Computed values

aqueous-phase conversion of [Pt(OH)4(H2O)2] to [PtCl(OH)3(H2O)2] with uptake of Cl⁻ and H⁺ and release of H2O | r²SCAN-D4/SMD//B3LYP-D4 with 12 explicit outer waters (remark: not checked against measurements, and ωB97M-V/SMD's mean absolute error on binding constants is 1.8 log units) | log10(K_eq) at T = 25 °C 5.1
aqueous-phase conversion of [Hf(OH)4(H2O)2] to [HfCl(OH)3(H2O)2] with uptake of Cl⁻ and H⁺ and release of H2O | ωB97M-V/SMD//B3LYP-D4 with 12 explicit outer waters (remark: not checked against measurements, and ωB97M-V/SMD's mean absolute error on binding constants is 1.8 log units) | log10(K_eq) at T = 25 °C 3.2 | standard reaction free energy ΔG° at 25 °C -18.5 kJ/mol
the aqueous equilibrium [TeO(OH)5]⁻ + C2H2O4 ⇌ [TeO(C2O4)(OH)3]⁻ + 2 H2O, ligand, in any protonation state: oxalate | r²SCAN-D4/SMD//B3LYP-D4 with no outer waters (remark: not checked against measurements, and ωB97M-V/SMD's mean absolute error on binding constants is 8.1 log units) | log10(K_eq) at T = 25 °C 6.6
solution equilibrium [MoO4]^2- + C6H5NO2 <=> [MoO3(C6H4NO2)(OH)]^2- with water as the solvent, ligand, in any protonation state: picolinate | ωB97M-V/SMD//B3LYP-D4 with 12 explicit outer waters plus a DLPNO-CCSD(T) correction found without them (remark: not checked against measurements, and ωB97M-V/SMD's mean absolute error on binding constants is 1.8 log units) | log10(K_eq) at T = 25 °C 2.5